DFT results

1. Ge2SbGaTe5 (space group P3m1, #156), P3m1 chemical order, 10% hetero-pairs: rev-vdW-DF2 atomic volume 29 Å³ per atom